First-principles data

Calculations on the (110) surface of HfZr2Ti2N5 in I4mm (4.4 Å film) with N12 yield a density of states within about 0.2 eV of the Fermi level of 0.531 states/eV per atom.